{"compound": "perovskite SrTiO3", "system": "(111) film at 0% biaxial strain, space group P-1", "method": "LDA", "remark": "not checked against measurements", "strain energy E_strain relative to the zero-stress cell [meV per formula unit]": 0.5, "mean biaxial stress (negative if compressive) [GPa]": 0.1}
{"compound": "rutile polymorph of TiO₂", "system": "(100) film strained 25% of the way to the lattice of RuO2, space group Pnnm", "method": "r2SCAN+rVV10", "remark": "not checked against measurements; its symmetry isn't settled", "strain energy E_strain relative to the zero-stress cell [meV per formula unit]": 6.9, "mean biaxial stress (negative if compressive) [GPa]": 2.4, "basal-parameter misfit strain imposed on the film plane (+ tensile, − compressive) [%]": -0.64, "in-plane film strain due to the mismatch in c (positive if tensile) [%]": 1.32}
{"compound": "Hf-substituted rutile TiO₂ (1 Hf_Ti per 8-f.u. cell)", "system": "fully strained epitaxial (110) film on RuO₂, P1 phase", "method": "LDA", "remark": "not checked against measurements; for one orientation of the dopants", "strain energy E_strain relative to the zero-stress cell [meV per formula unit]": 80.2, "mean biaxial stress (negative if compressive) [GPa]": 1.0, "basal-parameter misfit strain imposed on the film plane (+ tensile, − compressive) [%]": -3.41, "in-plane film strain due to the mismatch in c (positive if tensile) [%]": 4.12}
{"compound": "rutile cell of 8 TiO₂ formula units with 2 Ti replaced with Al and 1 O atom removed", "system": "lowest-energy arrangement considered, +2% biaxial epitaxial strain, (101) film, SG P1", "method": "r2SCAN+rVV10", "remark": "not checked against measurements", "strain energy E_strain relative to the zero-stress cell [meV per formula unit]": 24.6, "mean biaxial stress (negative if compressive) [GPa]": 6.1}
{"compound": "rutile cell of 16 TiO₂ formula units with 2 Ti replaced with Al and 1 O atom removed", "system": "epitaxial (001) film at a biaxial strain of -1%, most stable of the arrangements tested, Cm phase", "method": "GGA-PBEsol", "remark": "not checked against measurements; the rutile cell can't hold a distortion that may lower it", "strain energy E_strain relative to the zero-stress cell [meV per formula unit]": 6.0, "mean biaxial stress (negative if compressive) [GPa]": -3.2}
{"compound": "CaHfO₃ crystallized in a perovskite lattice", "system": "(001) epilayer with +3% biaxial strain, sp. gr. P21/m", "method": "LDA", "remark": "not checked against measurements", "strain energy E_strain relative to the zero-stress cell [meV per formula unit]": 122.5, "mean biaxial stress (negative if compressive) [GPa]": 10.2}
{"compound": "Be-doped rock-salt MgO (2 Be replacing Mg in 16 formula units)", "system": "single SQS, (111) film under -1% biaxial strain, space group P1", "method": "GGA-PBEsol", "remark": "not checked against measurements", "strain energy E_strain relative to the zero-stress cell [meV per formula unit]": 3.9, "mean biaxial stress (negative if compressive) [GPa]": -3.5}
{"compound": "rutile polymorph of TiO₂", "system": "(111) film, 25% of the mismatch with WO₂ accommodated elastically, space group C2/c", "method": "r2SCAN+rVV10", "remark": "not checked against measurements", "strain energy E_strain relative to the zero-stress cell [meV per formula unit]": 9.3, "mean biaxial stress (negative if compressive) [GPa]": 3.2, "basal-parameter misfit strain imposed on the film plane (+ tensile, − compressive) [%]": 1.65, "in-plane film strain due to the mismatch in c (positive if tensile) [%]": -1.51}